DFT results

At the ωB97M-V/C-PCM//B3LYP-D4 level, the aqueous cleavage of the Ge-Ge bond of GeH2(GeH3)-GeH3 (a cluster model of germanium) by OH⁻ (4 further explicit waters, etchant at 1 mol/L, direct path with no adduct) (remark: this method missed its lab check; the change with temperature is unreliable; ωB97M-V's barriers for Ge and SiGe are far above those from measured etch rates) shows a log10 of the per-bond transition state theory rate in s⁻¹ at 80 °C in 1 M etchant of -3.7. At the r²SCAN with half a core hole level, an O atom (neighbours Ga at 1.80 Å (which has 4 O), Ga at 1.81 Å (4 O), Zn at 2.01 Å (4 O)) in a-Ga-Zn-O (cation ratio Ga:Zn = 2:1) (no defects, quench #3, broadening = 1 eV, energy calibrated to expt. ZnO peak) (remark: such values missed their lab check; a learned potential made the glass) shows a X-ray absorption onset E_onset at the O K edge (0.25 Mb criterion) of 532.94 eV, a spectral centroid Ec of the oxygen K-edge absorption in the range 528 to 548 eV of 539.46 eV, an energy of the 1st of 3 peaks in the oxygen K-edge X-ray absorption spectrum of 535.5 eV, a position of the 2nd of 3 oxygen K-edge absorption peaks of 537.8 eV and an O K-edge XANES peak position (peak 3 of 3) of 544.0 eV. According to rev-vdW-DF2//r²SCAN+rVV10, the reaction Hf(Me2amd)* + F* + H(Me2amd)(g) → Hf(Me2amd)2* + HF(g) (Me2amd = N,N'-dimethylacetamidinate) at a top Hf atom (originally bonded to 6 F) on amorphous HfF4 (lateral cell area of 1.39 nm²) (remark: not checked against measurements; a state may be metastable; one site of one small amorphous model) has a reaction energy of the ligand uptake step of 0.77 eV. According to HSE06 hybrid DFT, O vacancy near the amorphous ZrO2/amorphous Al2O3 interface (3.2 Å into a-ZrO2 from interface 1, 3 Zr neighbors, EF = E_VBM(a-ZrO2), O2 molecule reference) (remark: one site in one model; not checked against measurements) has an E^f (q = +1) of 1.37 eV and an E^f (q = 0) of 5.72 eV.